{"compound": "tetragonal HfSiO4", "space_group": "I4_1/amd", "system": "substitutional Pd impurity at the Si site (PdSi)", "method": "DD-RSH-CAM", "dNN(Pd–O) at q = +2 [angstrom]": 1.77, "Pd off-site displacement, q = +2 [angstrom]": 0.00, "dNN(Pd–O) at q = +1 [angstrom]": 1.81, "Pd off-site displacement, q = +1 [angstrom]": 0.03, "dNN(Pd–O) at q = 0 [angstrom]": 1.82, "Pd off-site displacement, q = 0 [angstrom]": 0.12}
{"compound": "alpha-quartz GeO2", "system": "interstitial Pd (Pd_i)", "method": "DD-RSH-CAM", "dNN(Pd–O) at q = +4 [angstrom]": 1.93, "dNN(Pd–O) at q = +3 [angstrom]": 1.88, "dNN(Pd–O) at q = +2 [angstrom]": 2.07, "dNN(Pd–O) at q = +1 [angstrom]": 2.10, "dNN(Pd–O) at q = 0 [angstrom]": 2.05, "dNN(Pd–O) at q = -1 [angstrom]": 2.15}